Crystal; Space group; Case; Functional; Remark; Result
monoclinic HfO2(001) film on an amorphous SiO2 substrate; -; "O atom (bonded to 3 Hf at 2.03 to 2.24 Å; 2.2 Å from the defect's centre; 2.9 Å into the monoclinic HfO2 from the interface) at an O vacancy (charge +2; 1.8 Å into the monoclinic HfO2 from the interface) in a stack"; PBEsol ΔSCF on HSE06 geometries; "atoms' shifts narrowly missed their lab check; one small model of the interface; atoms move off their sites"; "ΔE_B(O 1s) relative to the same atom in the defect-free system 0.70 eV; initial-state part of the defect-induced O 1s BE shift (same atom, with vs. without the defect) 0.82 eV; O 1s ΔBE, final-state part (with defect minus without, same atom) -0.12 eV"
lutetium ruthenium silicide LuRu2Si2; I4/mmm; r2SCAN structure; r²SCAN + Boltzmann transport with a constant mean free path; this method missed its lab check; "apparent Hall density at T = 295 K based on the magnitude of the average R_H 3.98 ×10²² cm⁻³; μ_H/λ at 295 K (mean free path λ in nm) 1.20 cm2/V·s"
H-free amorphous silicon oxycarbide with 9 at.% C (Si42C10O64 model); -; reaction Si-C + NH3 → Si-NH2 + H-C of one molecule with one Si-C bond, at one 1.96 Å bond picked for a low product, with the attacked Si bonded to 3 O and 1 C, and the leaving C to 4 Si at angles of 105°, 106° and 127° to the bond; r²SCAN on r²SCAN+rVV10 geometries; "barely checked against measurements; the glass is a bond-switching model; other bonds change too; probably about 0.2 eV too low, to judge by coupled cluster on molecules; the highest of 3 saddles; includes the molecule's move from another atom, where it may react more easily; a higher saddle may lie on the way"; barrier height from the molecule's lowest-energy configuration adjacent to the bond 2.16 eV
amorphous In-Ga oxide (In:Ga = 3:1); -; "In atom (bonded to 6 O; 3.47 Å from the defect) at interstitial H (charge -1; as a hydroxyl; nearest metals In at 2.6 Å, Ga at 2.6 Å, In at 2.8 Å, In at 2.8 Å and In at 3.1 Å)"; r2SCAN; "such values missed their lab check, which had only other elements; a learned potential made the glass; it may ionize in a larger cell; metals trap two of the electrons, and in HSE06 such forms are almost never as stable as charge +1; includes a lasting rearrangement of the glass"; "quadrupole coupling constant C_Q of ¹¹⁵In 215 MHz; asymmetry η_Q of the quadrupole coupling tensor 0.83"
free-standing (011) slab of polar orthorhombic (Pca21) Hf0.5Zr0.5O2 with 8 cation layers; -; polar axis c, Hf and Zr in alternate planes, with 2 × (F⁻ added on the positive face and O replaced by F on the negative face) per 37 Å² cell, faces named by its polarization as cut; r²SCAN+rVV10; "not checked against measurements; the film left that phase as it relaxed, and what it became depends on the search"; "ECoN in cation layer 1 (numbered from the positive face of the polarization) 5.5; ECoN in cation layer 2 (numbered from the positive face of the polarization) 6.7; ECoN in cation layer 3 (numbered from the positive face of the polarization) 6.5; ECoN in cation layer 4 (numbered from the positive face of the polarization) 6.9; ECoN in cation layer 5 (numbered from the positive face of the polarization) 6.8; ECoN in cation layer 6 (numbered from the positive face of the polarization) 6.5"
regular O atom near the a-HfO2/a-InGaZnO4 interface; -; 0.1 Å into the amorphous InGaZnO4 from interface 2, total charge +1, reaction: O-H → H on another O, sought towards the channel's middle; r2SCAN; "one path at one site in one model; only H's modes are counted; not checked against measurements"; "ΔZPE of the forward barrier for H -0.027 eV; ZPE(TS) − ZPE(initial state), D isotope -0.019 eV; zero-point energy correction to the reverse barrier for hydrogen -0.031 eV; zero-point energy correction to the reverse barrier for deuterium -0.022 eV; ΔZPE of reaction for H 0.004 eV; ΔZPE of reaction for D 0.003 eV"
gas-phase reaction Zr(NMe2)4(AsH3) → Zr(NMe2)4 + AsH3; -; -; ωB97M-V//PBE0-D3(BJ); "not checked against measurements; a ligand is only loosely held"; "ΔH_diss(298 K) of the bond 14.7 kJ/mol; Gibbs energy change on reaction at 298 K and 1 bar -23 kJ/mol; Gibbs energy change on reaction at 500 K and 1 bar -50 kJ/mol; Gibbs energy change on reaction at 700 K and 1 bar -77 kJ/mol"
free pair of neutral molybdenum and technetium atoms; -; lowest electronic state found, relative to the separate atoms; scalar-relativistic r²SCAN; not checked against measurements; "pair potential V(r) at r = 0.3 Å 10720.6 eV; pair potential V(r) at r = 0.35 Å 7312.6 eV; pair potential V(r) at r = 0.4 Å 5161.3 eV; pair potential V(r) at r = 0.45 Å 3620.5 eV; pair potential V(r) at r = 0.5 Å 2614.4 eV; pair potential V(r) at r = 0.6 Å 1476.3 eV"
β-Si3N4(0001) with 6.0 NH2 and 6.0 NH per nm²; -; band of the N-H stretch of NH bonded to two Si (one mode per cell) at the reacting site before the step N-HfCl3* + NH3 → N-HfCl2(NH2)* + HCl (earlier: HfCl4 binds at N-H and loses Cl as HCl), 1.5 nm² cell; r²SCAN+rVV10; -; "mean bond distance of the stretching bonds 1.014 angstrom; interatomic force constant along the bond axis, from the Cartesian Hessian 40.6 eV/Å²"
single H substituting for one O in amorphous In–Ga oxide of composition In:Ga = 2:1; -; charge -1, with H bonded to Ga at 1.57 Å, In at 2.28 Å, and 2.60 Å from the nearest O; r2SCAN; "a learned potential made the glass; this method's wavenumbers just missed their lab check"; "top harmonic frequency among the H vibrations 1896 cm⁻¹; Bader charge of H -0.46 e"
gas-phase reaction MoOCl4 + cyclo[CH2SiH2CH2SiH2] → MoO(CH2SiH2CH2SiH2Cl)Cl3; -; "second reactant: a molecular model of a carbosilane ring of two Si; surface modeled: a low-k organosilicate"; ωB97X-D3(BJ); -; "Mo–Cl interatomic distance for the bond that reacts in the first reactant 2.27 angstrom; Mayer's bond order for the reacting molybdenum-chlorine bond in the first-listed reactant 1.09; Hirshfeld partial charge on the Mo atom of the first reactant 0.82 e; reacting Si-C bond distance in reactant 2 1.89 angstrom; BO_Mayer(Si–C) of the reacting bond in reactant 2 1.03; Hirshfeld charge of the reacting Si atom in the second reactant 0.34 e"
reaction CH3CH2C(O)CHCCHCH* + O* → CH3CH2C(O)CHCCHC* + OH* on the Ir(211) surface; -; -; rev-vdW-DF2; this method missed its lab check; transition-state energy relative to the separately adsorbed reactants 1.66 eV
Be-doped antipolar orthorhombic Pbca Hf0.5Zr0.5O2 with 3.12% Be on the cation sites and 1.56% charge-compensating O vacancies on the O sites; -; stress-free, one quasi-random Zr16Hf15BeO63 cell; LDA; not checked against measurements; "shortest axis of the pseudocubic unit cell 4.955 angstrom; pseudocubic lattice parameter b_pc, with a_pc ≤ b_pc ≤ c_pc 5.026 angstrom; length of the longest pseudocubic cell edge 5.200 angstrom"
α-Al2O3; R-3c; Ag on Al's site; r²SCAN with HSE06 band edges; "less sure for a partly filled d or f shell; the host's gap may be too narrow"; "(+1/+2) CTL above the VBM 1.17 eV; (+1/+2) CTL below the CBM 6.94 eV; (0/+1) CTL above the VBM 1.78 eV; (0/+1) CTL below the CBM 6.33 eV; (-1/0) CTL above the VBM 3.29 eV; (-1/0) CTL below the CBM 4.82 eV"
Ge-H bond cleavage in Ge(SiH3)F2-H (SiGe cluster model) by aqueous HF; -; 3 further explicit waters, etchant at 1 mol/L, associative path; r²SCAN-D4/SMD//B3LYP-D4; "this method missed its lab check; the change with temperature is unreliable; ωB97M-V's barriers for Ge and SiGe are far above those from measured etch rates"; log10(k_Eyring/s⁻¹) per bond at 80 °C with 1 mol/L etchant -2.3
non-crystalline HfO2 with an areal fluorine density of 6.7 atoms nm⁻²; -; full inhibitor layer of butanethiol (bound by BuSH + F* → C4H9S* + HF), 1.19 nm² cell, 4.2 molecules per nm²; rev-vdW-DF2//r²SCAN+rVV10; "r2SCAN+rVV10 missed its lab check on layers' densities and losses; one patch of a glass that a learned potential made; sensitive to the site; the full layer is unfavourable at 200 °C and 100 Pa; the slab has a lower form; this layer may not form"; "mean ΔE_rxn per molecule 0.38 eV; ΔE for re-adding the most weakly bound molecule to the layer 0.66 eV"